formula	space group	system	functional	remark	result
tetragonal HfO$_2$ in P42/nmc with Al at 3.12% and Gd at 3.12% of the cation sites and O vacancies at 1.56% of the O sites for charge neutrality	-	cell and ions relaxed to zero stress, single Hf$_{30}$AlGdO$_{63}$ SQS cell	r2SCAN+rVV10	the tetragonal cell is distorted, and is tetragonal only on average	effective coordination number of Al 4.0; mean bond length of Al 1.773 Å; effective coordination number of Hf 6.6; mean bond length of Hf 2.130 Å; effective coordination number of Gd 7.5; mean bond length of Gd 2.340 Å
HfO$_2$	P2$_1$/c	decohesion between adjacent (010) planes, baddeleyite-type, setting with a < b < c and β = 100°, cut at an interlayer spacing of 0.08 Å, O termination on both faces	DFT-r2SCAN	-	traction (at a rigid opening of 0.15 Å) 25.5 GPa; traction (at a rigid opening of 0.3 Å) 39.9 GPa; traction (at a rigid opening of 0.45 Å) 46.1 GPa; traction (at a rigid opening of 0.55 Å) 47.0 GPa; traction (at a rigid opening of 0.6 Å) 46.8 GPa; traction (at a rigid opening of 0.8 Å) 42.6 GPa
amorphous multicomponent oxide with In, Ga and Zn cations in a mole ratio of 2:1:1	-	H atom (of a hydroxyl; nearest O at 0.987 and 1.78 Å; its O has Zn at 1.97 Å (which has 4 O), In at 2.23 Å (6 O), In at 2.30 Å (5 O)) at interstitial H (charge -1; as a hydroxyl; nearest metals Zn at 2.5 Å, Ga at 2.8 Å, In at 2.8 Å, In at 3.0 Å and In at 3.0 Å)	HSE06 on r2SCAN geometries	such values missed their lab check, which had only other elements; a learned potential made the glass; it may ionize in a larger cell; metals trap two of the electrons, and in HSE06 such forms are almost never as stable as charge +1	quadrupole coupling C_Q of ²H 0.229 MHz; field-gradient asymmetry η 0.01
β-Si$_3$N$_4$(0001) with 6.0 NH$_2$/nm² and 6.0 NH/nm²	-	band of the free N-H stretch of hydrogen-bonded NH2 bonded to Hf and Si (one mode per cell) at the reacting site after the step N-HfCl3* + NH3 → N-HfCl2(NH2)* + HCl (earlier: HfCl4 binds at N-H and loses Cl as HCl), 1.5 nm² surface cell	r2SCAN+rVV10	the product may have lower forms	mean length of the stretching bonds 1.019 Å; Cartesian force constant between the bond's two atoms (along the bond) 39.0 eV/Å²
gas-phase dissociative electron attachment e⁻ + Zn(NHtBu)2 → Zn(NHtBu)⁻ + NHtBu	-	-	B2GP-PLYP-D3(BJ)//ωB97X-D3(BJ)	not checked against measurements	thermochemical threshold energy at 0 K 2.19 eV
CH$_3$CH(O)CHN(CH$_2$)CH$_2$* → CH$_3$CHCHN(CH$_2$)CH$_2$* + O* on the Si-terminated NiSi$_2$(111) surface	-	-	r2SCAN+rVV10//rev-vdW-DF2	the same calculation in rev-vdW-DF2 missed its lab check	activation barrier from the adsorbed reactant 1.07 eV
fragmentation of an isolated Ir(CO)$_3$(NO) molecule into Ir(CO)$_3$⁻ and NO upon electron attachment	-	-	r2SCAN-D4//ωB97X-D3(BJ)	not checked against measurements	thermochemical threshold energy at 0 K -0.33 eV
gas-phase dissociative ionization e⁻ + SiH(OEt) → SiH + OEt⁺ (rearranged) + 2 e⁻	-	-	CCSD(T)//ωB97X-D3(BJ)	not checked against measurements	thermochemical threshold energy at 0 K 11.00 eV
TiN	Fm-3m	free-standing 0.63 nm diameter [111] nanowire, 24 atoms per repeat, as Ti12N12	DFT-r2SCAN	magnetic here, unlike the bulk, perhaps spuriously	largest atomic magnetic moment 0.45 μB; lowest atomic magnetic moment (negative if opposed to the largest) -0.03 μB; net sum of the atomic magnetic moments (per 24-atom cell) 2.39 μB
amorphous InGaZnO$_4$ (a-InGaZnO$_4$)	-	In atom (with a share of the trapped electrons; neighbours O at 2.17, 2.19, 2.26, 2.30 and 2.31 Å; nearest metal In at 2.97 Å; 3.21 Å from the defect) at interstitial H (charge -1; as a hydroxyl; nearest metals Ga at 2.5 Å, Ga at 2.5 Å, Ga at 2.8 Å, Ga at 2.9 Å and In at 3.0 Å)	LAK ΔSCF on r2SCAN geometries	not checked against measurements; a learned potential made the glass; metals trap two of the electrons, and in HSE06 such forms are almost never as stable as charge +1; includes a lasting rearrangement of the glass; without the cell's charged background, about 0.2 eV higher per unit of positive charge	core-level In 3d binding-energy shift (relative to its element's mean in the defect-free film) -0.16 eV
CH$_3$C(N)NCCH$_2$ on Cu(111)	-	-	rev-vdW-DF2	-	shortest bond from adsorbate C to surface Cu 2.03 Å; shortest bond from adsorbate N to surface Cu 1.92 Å; longest C-C bond length within the adsorbate 1.50 Å; longest C-N bond length within the adsorbate 1.34 Å
free-standing monolayer SnO	-	-	rev-vdW-DF2	such values missed their lab check	valence band maximum relative to the vacuum level -5.58 eV